Calculated properties

## tetragonal cesium strontium bromide (space group P4/mbm)
revM11 results
median optical transition energy: 14.44 eV

## cubic TaCoSi (space group F-43m)
HSE12 results
median optical transition energy: 4.185 eV

## orthorhombic lead metasilicate (space group Pmmn)
r2SCAN+rVV10 results
median optical transition energy: 7.735 eV

## HfZrGe2O8 (space group P-42m)
r2SCAN results
median optical transition energy: 8.627 eV

## tetragonal ordered Cd0.25Zn0.75O (space group P-4m2), biaxial ε∥ = -1.5%, (001) plane
r2SCAN results
median optical transition energy: 5.219 eV
strain energy: 1.741 meV/atom
average of the two in-plane principal stresses (tension taken as positive): -1.387 GPa

## CaSnO3 (space group R-3)
PBEsol results
median optical transition energy: 8.513 eV

## rhombohedral H4GeNBr3 (space group R3)
HSE06+D3 results
median optical transition energy: 7.533 eV

## orthorhombic ordered Zn0.5Cd0.5S0.5Se0.25Te0.25 (space group Fmm2)
PBEsol results
median optical transition energy: 4.911 eV
relative energy vs. C2 ordering: 9.628 meV/atom

## monoclinic mercury(II) cyanamide (space group P21/c), biaxial ε∥ = -1.5%, (001) plane
LAK results
median optical transition energy: 6.830 eV

## tetragonal TiGeO4 (space group I-4)
r2SCAN results
median optical transition energy: 8.176 eV

## CsICl6 (space group R-3)
PBEsol results
median optical transition energy: 4.356 eV

## monoclinic YScC3N6 (space group Cm)
r2SCAN results
median optical transition energy: 6.705 eV

## cubic double perovskite strontium aluminum tantalate, biaxial ε∥ = +1%, (110) plane
r2SCAN results
median optical transition energy: 9.613 eV
strain energy: 2.646 meV/atom
average of the two in-plane principal stresses (tension taken as positive): 3.824 GPa

## trigonal boron monosulfide (space group P-3m1)
rev-vdW-DF2 results
median optical transition energy: 6.881 eV

## rhombohedral HfOI2 (space group R3m)
r2SCAN+rVV10 results
median optical transition energy: 5.447 eV

## scrutinyite-type stannic oxide, +2.4% [001] uniaxial strain, lateral dimensions fixed
PBEsol results
median optical transition energy: 7.612 eV
strain energy: 5.950 meV/atom
uniaxial stress (+ tensile, − compressive): 7.018 GPa

## monoclinic LaInCu2Te4 (space group P2/m), in the YInCu2Te4 lattice
r2SCAN results
median optical transition energy: 3.058 eV

## CdHfF6 (space group P4/mmm), P4/mmm order with 33% unlike pairs
r2SCANh results
median optical transition energy: 13.18 eV

## Hg4Se3S (space group P-1)
rev-vdW-DF2 results
median optical transition energy: 3.457 eV
relative energy vs. Pm ordering: -0.418 meV/atom
orientationally averaged effective hole mass (harmonic average): 0.649 m₀

## trigonal GePt2S4Se2 (space group P3m1)
r2SCAN+rVV10 results
median optical transition energy: 3.050 eV

## orthorhombic BaGa4O7 (space group Pmn21)
PBEsol results
median optical transition energy: 9.198 eV

## tetragonal Na5InF8 (space group I-4)
HSE06 results
remark: doubtful: differences from other cells or methods may come from unequal k-meshes, smearings or other settings
median optical transition energy: 16.71 eV

## monoclinic ScInC3N6 (space group Cm)
PBEsol results
median optical transition energy: 5.558 eV

## tetragonal ordered Ba0.5Ca0.5O (space group P4/nmm)
PBEsol results
median optical transition energy: 7.070 eV